Computed values

| compound | case | functional | remark | result |
|---|---|---|---|---|
| H-covered Si(110) with one adatom bound to each topmost Si | etch step Br2(g) → Br (held as an anion, near the surface but with no covalent bond to it) + Br (on a further Si and its neighbour Si), with the surface's Si-Si parted (the first reaction of Br2 near the Si-Si chain bond of (*Si)(*SiH)2SiBr), computational cell spanning 1.25 nm² in the surface plane | r²SCAN+rVV10 | - | change in the cell's outward dipole (at the transition state, from the surface before the step) -0.76 e Å; Hirshfeld charge of the reacting Si atom (at the transition state) 0.08 e; change in the cell's outward dipole (with the products adsorbed, from the surface before the step) -0.84 e Å |
| α-cristobalite SiO<sub>2</sub>(101) with a single-silanol density of 4.9 nm⁻² | reaction Zn-O-H* + TiCl4 → Zn-O-TiCl3* + HCl (next cycle's ligand exchange; following O-H* + ZnMe2 → O-ZnMe* + CH4 and then O-ZnMe* + H2O → O-Zn(OH)* + CH4; the grafted Zn is bonded to one O and one OH of the surface), calculated in a cell of 1.63 square nanometers | r²SCAN+rVV10 | other bonds change too | change in the cell's outward dipole (at the transition state, from the surface before the step) -0.50 e Å |
| β-Si<sub>3</sub>N<sub>4</sub>(0001) (NH<sub>2</sub>: 6.0/nm², NH: 6.0/nm²) | reaction N-H* + LaCp3 → N-La(C5H5)2* + CpH (first ligand exchange), calculated in a cell of 1.50 square nanometers | r²SCAN+rVV10 | - | change in the cell's outward dipole (after the step, with any gaseous product gone, from the surface before the step) -0.68 e Å |
| hydroxylated m-HfO<sub>2</sub>(-111) with 2.3 terminal and 2.3 bridging OH per nm² | reaction O-H* + SnI4 → O-SnI3* + HI (first ligand exchange), calculated in a cell of 1.31 square nanometers | r²SCAN+rVV10 | - | change in the cell's outward dipole (after the step, with any gaseous product gone, from the surface before the step) -0.34 e Å |
| Si0.5Ge0.5(100)-(2×1), with one H on each dimer atom | etch step (*Si)GeF3 + HF(g) + H2O(g) → *SiH + GeF4(g) + H2O(g) (HF breaking the last Ge-Si back bond, with H2O as the proton's relay; once the site has reacted with 2 HF), at the Ge that starts bonded to F at 1.73, F at 1.75, F at 1.75 and Si at 2.39 Å, whose 2.39 Å bond breaks, 1.22 nm² cell | r²SCAN+rVV10 | may include the relief of strain in an etched pit; one random arrangement of the alloy | change in the cell's outward dipole (after the step, with any gaseous product gone, from the surface before the step) 0.39 e Å |
| AlN (0001) surface, H-covered | neutral Sb atom on N's site, 0.75 ML H (per top-layer atom), cell area 1.00 nm² | r²SCAN+rVV10 | includes a rearrangement of the surface | change in the cell's outward dipole (with Sb in the second atomic layer, from the slab with Sb in the sixth atomic layer) 0.23 e Å; change in the cell's outward dipole (with Sb in the fourth atomic layer, from the slab with Sb in the sixth atomic layer) -0.03 e Å |